When a Ga atom (bonded to 5 O; to 4 O without the defect; 2.40 Å from the defect) at interstitial H (charge +1; as a hydroxyl; nearest metals Ga at 2.3 Å, Ga at 2.4 Å, Ga at 2.6 Å, Ga at 3.3 Å and Ga at 3.3 Å) in amorphous Ga-Zn oxide (Ga:Zn = 2:1) is calculated with DFT (r2SCAN) (remark: not checked against measurements; a learned potential made the glass; without the cell's charged background, about 0.2 eV higher per unit of positive charge; with the core hole its sign may differ), the initial-state Ga 1s binding-energy shift (relative to its element's mean in the defect-free film) is -0.02 eV and the initial-state Ga 1s binding-energy shift (relative to the same atom without the defect) is 0.07 eV.
When a Ga atom (bonded to 4 O; 3.15 Å from the defect) at an O vacancy with two H 3.9 and 4.1 Å away (charge 0; as two H on metals; the missing O was bonded to 3 Ga; the metals nearest to the vacant site are Ga at 2.1 Å, Ga at 2.1 Å, Ga at 2.8 Å, Ga at 2.9 Å and Ga at 2.9 Å) in amorphous ternary oxide containing indium and gallium in a mole ratio of 1 to 5 is calculated with DFT (r2SCAN) (remark: not checked against measurements; a learned potential made the glass; includes a lasting rearrangement of the glass; with the core hole its sign may differ), the initial-state Ga 1s binding-energy shift (relative to its element's mean in the defect-free film) is 0.09 eV and the initial-state Ga 1s binding-energy shift (relative to the same atom without the defect) is 0.06 eV.
We ran DFT (r2SCAN) on a Ga atom (bonded to 4 O; 2.50 Å from the defect) at an O vacancy holding two H (charge +2; as one H on metal and a hydroxyl; the missing O was bonded to 2 Ga and 1 Zn; nearest metals Ga at 1.8 Å, Ga at 2.1 Å, Zn at 2.5 Å, Ga at 2.9 Å and Ga at 3.1 Å) in amorphous Ga-Zn oxide (Ga:Zn = 5:1) (remark: not checked against measurements; a learned potential made the glass; without the cell's charged background, about 0.2 eV higher per unit of positive charge; with the core hole its sign may differ) and found that its initial-state Ga 1s binding-energy shift (relative to its element's mean in the defect-free film) is 0.41 eV and its initial-state Ga 1s binding-energy shift (relative to the same atom without the defect) is 0.43 eV.
We ran DFT (r2SCAN) on a Ga atom (with a share of the trapped electrons; neighbours O at 1.85, 1.85 and 1.95 Å; nearest metal In at 2.71 Å; 2.54 Å from the defect) at an O vacancy holding one H (charge -1; as H on metal; the missing O was bonded to 1 In and 2 Ga; nearest metals Ga at 1.9 Å, In at 2.0 Å, Ga at 2.5 Å, Zn at 2.7 Å and In at 3.1 Å) in amorphous 1:2:1 indium-gallium-zinc oxide (remark: not checked against measurements; a learned potential made the glass; metals trap two of the electrons, and in HSE06 such forms are almost never as stable as charge +1; includes a lasting rearrangement of the glass; without the cell's charged background, about 0.2 eV higher per unit of positive charge; with the core hole its sign may differ) and found that its initial-state Ga 1s binding-energy shift (relative to its element's mean in the defect-free film) is -0.22 eV and its initial-state Ga 1s binding-energy shift (relative to the same atom without the defect) is -0.32 eV.
When a Ga atom (neighbours O at 1.83, 1.86 and 1.87 Å; H at 1.63 Å; nearest metal Ga at 3.09 Å; 1.63 Å from the defect) at interstitial H (charge -1; as H on metal; nearest metals Ga at 1.6 Å, Ga at 1.8 Å, Ga at 3.3 Å, Ga at 3.3 Å and Ga at 3.4 Å) in amorphous Ga2O3 is calculated with DFT (r2SCAN) (remark: not checked against measurements; a learned potential made the glass; usually not the lowest form at this charge; without the cell's charged background, about 0.2 eV higher per unit of positive charge; with the core hole its sign may differ), the initial-state Ga 1s binding-energy shift (relative to its element's mean in the defect-free film) is 0.21 eV and the initial-state Ga 1s binding-energy shift (relative to the same atom without the defect) is 0.24 eV.
When a Ga atom (bonded to 5 O; 2.89 Å from the defect) at interstitial H (charge +1; as a hydroxyl; nearest metals Ga at 2.5 Å, Ga at 2.6 Å, Ga at 2.8 Å, Ga at 2.9 Å and In at 3.1 Å) in amorphous In-Ga oxide (In:Ga = 1:2) is calculated with DFT (r2SCAN) (remark: not checked against measurements; a learned potential made the glass; includes a lasting rearrangement of the glass; without the cell's charged background, about 0.2 eV higher per unit of positive charge; with the core hole its sign may differ), the initial-state Ga 1s binding-energy shift (relative to its element's mean in the defect-free film) is 0.33 eV and the initial-state Ga 1s binding-energy shift (relative to the same atom without the defect) is 0.30 eV.